Computed values

HSE gives a bromine dopant on a selenium site (site 2 of 2) in Pb₆SSe₂Te₃ [P3m1] (1 of 8 replaced) (remark: doubtful) an energy of substitution of 0.19 eV.